Simulation summary

compound; space group; functional; total-energy difference E − E_P3121 [meV atom⁻¹]
cubic BeF2; Fm-3m; r²SCAN; 908.0
alpha-cristobalite SiO2; P4_12_12; non-SCC DFTB (tight binding); 1.77